[r2SCAN] rhombohedral Ag₂₁Cd₃Si₇BO₃₂ [R3] (remark: the magnetic order is undecided): total magnetic moment per atom = 0.09 μ_B/atom
[r2SCAN] (101̄)-oriented monoclinic Ca₃YSc₈O₁₆ surface [Pm]: surface energy = 1.38 J m⁻²
[r2SCAN] orthorhombic ZnHf₂O₅ [Cmcm]: formation enthalpy = -3.18 eV/atom
[r2SCAN] hexagonal Cr₃B₅ [P6̄2m]: modulus of rigidity = 239 GPa, modulus of elasticity in tension = 566 GPa
[r2SCAN+rVV10] hexagonal K₂Sc₆Te₉ [P6₃/mcm]: modulus of rigidity = 20 GPa, modulus of elasticity in tension = 51 GPa
[r2SCAN] Th2O2S [P-3m1], (01-15) surface: surface energy = 1.06 J m⁻²
[r2SCAN] hexagonal Ba₅Mg₁₈Ge₁₃ [P6̄2m]: modulus of rigidity = 38 GPa, modulus of elasticity in tension = 91 GPa
[r2SCAN+rVV10] Ba3InAs3 [Pnma]: modulus of rigidity = 20 GPa, modulus of elasticity in tension = 50 GPa
[an optimally tuned hybrid with spin-orbit coupling] monoclinic Na₈SrZnW₂N₈ [C2]: calculated energy gap = 3.21 eV
[r2SCAN] Nb11VSi11B [Amm2]: formation enthalpy = -0.58 eV/atom
[HSE06+TS (on r2SCAN+rVV10's structures)] CdI2-type PdTe₂, scheme: MBD-FI, parts: layers: HSE06+TS exfoliation energy = 42.1 meV/Å^2
[r2SCAN] tetragonal Ni₁₇CuSn₄Se₄ [P4mm]: formation enthalpy = -0.18 eV/atom